Simulation summary

When Dy5Ge3B (space group P63/mcm, No. 193) is calculated with DFT-r2SCAN, the bulk resistivity times mean free path along the axis where the product is largest is 46.5 ×10⁻¹⁶ Ω m². When ZrTiPdAg (space group P4mm) is calculated with DFT-r2SCAN, the bulk resistivity times mean free path along the axis where the product is largest is 25.2 ×10⁻¹⁶ Ω m².